First-principles data

With ωB97M-V//PBE0-D3(BJ), we obtain for the gas-phase reaction In(dmamp)3 → In(dmamp)2 + dmamp (dmamp: 1-dimethylamino-2-methyl-2-propoxo) (remark: not checked against measurements) a bond dissociation enthalpy at 298 K of 364.3 kJ/mol, a Gibbs energy of reaction at 298 K and 1 bar of 290 kJ/mol, a Gibbs energy of reaction at 500 K and 1 bar of 238 kJ/mol and a Gibbs energy of reaction at 700 K and 1 bar of 187 kJ/mol.

With CCSD(T)//PBE0-D3(BJ), we obtain for the gas-phase reaction SiH3(iBu) → SiH3 + iBu a bond dissociation enthalpy at 298 K of 353.4 kJ/mol.

Calculations on the gas-phase reaction CuCl(vtms) → CuCl + SiMe3(vinyl) (vtms: vinyltrimethylsilane) with PBE0-D3(BJ) (remark: this method missed its lab check) yield a bond dissociation enthalpy at 298 K of 179.8 kJ/mol and a reaction entropy at 298 K and 1 bar of 154 J/(mol K).

With ωB97M-V//PBE0-D3(BJ), we obtain for the gas-phase reaction Si(OSiMe3)4 → Si(OSiMe3)3 + OSiMe3 (remark: not checked against measurements) a bond dissociation enthalpy at 298 K of 613.8 kJ/mol, a Gibbs energy of reaction at 298 K and 1 bar of 556 kJ/mol, a Gibbs energy of reaction at 500 K and 1 bar of 514 kJ/mol and a Gibbs energy of reaction at 700 K and 1 bar of 472 kJ/mol.

Calculations on the gas-phase reaction NiCp2 → NiCp + Cp with PBE0-D3(BJ) (remark: not checked against measurements) yield a bond dissociation enthalpy at 298 K of 342.6 kJ/mol and a reaction entropy at 298 K and 1 bar of 205 J/(mol K).

Calculations on the gas-phase reaction Ag(hfac)(py) → Ag(hfac) + pyridine (hfac: hexafluoroacetylacetonato, py: pyridine) with ωB97M-V//PBE0-D3(BJ) (remark: not checked against measurements) yield a bond dissociation enthalpy at 298 K of 111.1 kJ/mol, a Gibbs energy of reaction at 298 K and 1 bar of 63 kJ/mol, a Gibbs energy of reaction at 500 K and 1 bar of 28 kJ/mol and a Gibbs energy of reaction at 700 K and 1 bar of -8 kJ/mol.

Calculations on the gas-phase reaction GaCl(OH)2 → Ga(OH)2 + Cl with ωB97M(2)//PBE0-D3(BJ) (remark: not checked against measurements) yield a bond dissociation enthalpy at 298 K of 416.3 kJ/mol.

With r2SCAN-D4//PBE0-D3(BJ), we obtain for the gas-phase reaction SiCl3(Me-amd) → SiCl3 + Me-amd (Me-amd: N,N'-dimethylacetamidinato) (remark: not checked against measurements) a bond dissociation enthalpy at 298 K of 386.0 kJ/mol.

With ωB97M-V//PBE0-D3(BJ), we obtain for the gas-phase reaction AlCl2(NH2) → AlCl2 + NH2 (remark: not checked against measurements) a bond dissociation enthalpy at 298 K of 454.7 kJ/mol, a Gibbs energy of reaction at 298 K and 1 bar of 406 kJ/mol, a Gibbs energy of reaction at 500 K and 1 bar of 374 kJ/mol and a Gibbs energy of reaction at 700 K and 1 bar of 342 kJ/mol.

With ωB97M-V//PBE0-D3(BJ), we obtain for the gas-phase reaction SbCl2(NEt2) → SbCl2 + NEt2 (remark: not checked against measurements) a bond dissociation enthalpy at 298 K of 228.6 kJ/mol, a Gibbs energy of reaction at 298 K and 1 bar of 175 kJ/mol, a Gibbs energy of reaction at 500 K and 1 bar of 137 kJ/mol and a Gibbs energy of reaction at 700 K and 1 bar of 100 kJ/mol.

With ωB97M-V//PBE0-D3(BJ), we obtain for the gas-phase reaction TiCl2(NMe2)2 → TiCl2(NMe2) + NMe2 (remark: not checked against measurements; unsure, as CCSD(T) disagrees) a bond dissociation enthalpy at 298 K of 290.4 kJ/mol, a Gibbs energy of reaction at 298 K and 1 bar of 235 kJ/mol, a Gibbs energy of reaction at 500 K and 1 bar of 197 kJ/mol and a Gibbs energy of reaction at 700 K and 1 bar of 160 kJ/mol.

With CCSD(T)//PBE0-D3(BJ), we obtain for the gas-phase reaction AsMe2(OMe) → AsMe2 + OMe (remark: not checked against measurements) a bond dissociation enthalpy at 298 K of 302.2 kJ/mol.

Calculations on the gas-phase reaction BiCl → Bi + Cl with ωB97M(2)//PBE0-D3(BJ) (remark: not checked against measurements; spin-orbit coupling is treated only roughly) yield a bond dissociation enthalpy at 298 K of 291.0 kJ/mol.

Calculations on the gas-phase reaction Mo(PhEt)(CO)3 → Mo(CO)3 + PhEt (PhEt: ethylbenzene) with ωB97M-V//PBE0-D3(BJ) in PySCF (remark: not checked against measurements) yield a bond dissociation enthalpy at 298 K of 275.9 kJ/mol.

With CCSD(T)//PBE0-D3(BJ), we obtain for the gas-phase reaction HfF2Cl2 → HfF2Cl + Cl (remark: not checked against measurements) a bond dissociation enthalpy at 298 K of 506.9 kJ/mol.

Calculations on the gas-phase reaction GaMe2F → GaMeF + Me with PBE0-D3(BJ) (remark: not checked against measurements) yield a bond dissociation enthalpy at 298 K of 305.4 kJ/mol and a reaction entropy at 298 K and 1 bar of 154 J/(mol K).

Calculations on the gas-phase reaction AlCl → Al + Cl with ωB97M-V//PBE0-D3(BJ) (remark: not checked against measurements) yield a bond dissociation enthalpy at 298 K of 516.8 kJ/mol, a Gibbs energy of reaction at 298 K and 1 bar of 486 kJ/mol, a Gibbs energy of reaction at 500 K and 1 bar of 465 kJ/mol and a Gibbs energy of reaction at 700 K and 1 bar of 444 kJ/mol.

With r2SCAN-D4//PBE0-D3(BJ), we obtain for the gas-phase reaction Co(CO)2(NO)(SMe2) → Co(CO)2(NO) + Me2S (remark: this method missed its lab check; the program warned about an electronic state) a bond dissociation enthalpy at 298 K of 138.9 kJ/mol.

Calculations on the gas-phase reaction RhCp(C2H4)(CO) → RhCp(C2H4) + CO with r2SCAN-D4//PBE0-D3(BJ) (remark: not checked against measurements) yield a bond dissociation enthalpy at 298 K of 239.1 kJ/mol.

Calculations on the gas-phase reaction HfCl3(NHtBu) → HfCl3 + NHtBu with r2SCAN-D4//PBE0-D3(BJ) (remark: not checked against measurements) yield a bond dissociation enthalpy at 298 K of 413.4 kJ/mol.

Calculations on the gas-phase reaction SiCl3I → SiCl3 + I with ωB97M-V//PBE0-D3(BJ) yield a bond dissociation enthalpy at 298 K of 294.8 kJ/mol, a Gibbs energy of reaction at 298 K and 1 bar of 254 kJ/mol, a Gibbs energy of reaction at 500 K and 1 bar of 225 kJ/mol and a Gibbs energy of reaction at 700 K and 1 bar of 197 kJ/mol.

With ωB97M(2)//PBE0-D3(BJ), we obtain for the gas-phase reaction RhCp(CO)(SMe2) → RhCp(CO) + Me2S (remark: not checked against measurements; a ground state's spin is unsure) a bond dissociation enthalpy at 298 K of 188.1 kJ/mol.

Calculations on the gas-phase reaction AsCl2(OiPr) → AsCl2 + OiPr with ωB97M-V//PBE0-D3(BJ) (remark: not checked against measurements) yield a bond dissociation enthalpy at 298 K of 314.5 kJ/mol, a Gibbs energy of reaction at 298 K and 1 bar of 258 kJ/mol, a Gibbs energy of reaction at 500 K and 1 bar of 218 kJ/mol and a Gibbs energy of reaction at 700 K and 1 bar of 178 kJ/mol.

Calculations on the gas-phase reaction SbCl3(NMe3) → SbCl3 + NMe3 with r2SCAN-D4//PBE0-D3(BJ) (remark: not checked against measurements) yield a bond dissociation enthalpy at 298 K of 58.6 kJ/mol.

Calculations on the gas-phase reaction Ta(allyl)Cl4 → TaCl4 + allyl with r2SCAN-D4//PBE0-D3(BJ) (remark: not checked against measurements) yield a bond dissociation enthalpy at 298 K of 162.6 kJ/mol.

With ωB97M(2)//PBE0-D3(BJ), we obtain for the gas-phase reaction AlH2Cl → AlH2 + Cl (remark: not checked against measurements) a bond dissociation enthalpy at 298 K of 502.4 kJ/mol.

With ωB97M-V//PBE0-D3(BJ), we obtain for the gas-phase reaction WF6(NH2Me) → WF6 + MeNH2 (remark: this method missed its lab check) a bond dissociation enthalpy at 298 K of 64.0 kJ/mol, a Gibbs energy of reaction at 298 K and 1 bar of 17 kJ/mol, a Gibbs energy of reaction at 500 K and 1 bar of -16 kJ/mol and a Gibbs energy of reaction at 700 K and 1 bar of -48 kJ/mol.

With PBE0-D3(BJ), we obtain for the gas-phase reaction GaMe3(PH3) → GaMe3 + PH3 (remark: this method missed its lab check) a bond dissociation enthalpy at 298 K of 33.2 kJ/mol and a reaction entropy at 298 K and 1 bar of 138 J/(mol K).

With ωB97M(2)//PBE0-D3(BJ), we obtain for the gas-phase reaction MoO(OH)4 → MoO(OH)3 + OH (remark: not checked against measurements) a bond dissociation enthalpy at 298 K of 306.0 kJ/mol.

Calculations on the gas-phase reaction Ir(EtCp)(C2H4)2 → Ir(EtCp)(C2H4) + C2H4 with ωB97M-V//PBE0-D3(BJ) (remark: not checked against measurements) yield a bond dissociation enthalpy at 298 K of 198.1 kJ/mol, a Gibbs energy of reaction at 298 K and 1 bar of 147 kJ/mol, a Gibbs energy of reaction at 500 K and 1 bar of 112 kJ/mol and a Gibbs energy of reaction at 700 K and 1 bar of 78 kJ/mol.

Calculations on the gas-phase reaction In(dmae) → In + dmae (dmae: 2-dimethylaminoethoxo) with CCSD(T)//PBE0-D3(BJ) (remark: not checked against measurements; spin-orbit coupling is treated only roughly) yield a bond dissociation enthalpy at 298 K of 382.4 kJ/mol.

With r2SCAN-D4//PBE0-D3(BJ), we obtain for the gas-phase reaction TaMeF4 → TaMeF3 + F a bond dissociation enthalpy at 298 K of 597.4 kJ/mol.